## Sr3Er2O6 (R-3c, No. 167)
DFT (r2SCAN) results
V/N: 15.6 Å³ per atom

## KAu2O4 (I41/a, No. 88)
DFT-PBE results
D_calc: 7.28 g/cm3
formation energy with respect to competing phases: -20 meV atom⁻¹
cohesive energy: 3.30 eV atom⁻¹
total density of states (TDOS) at E_F: 0.36 per eV per atom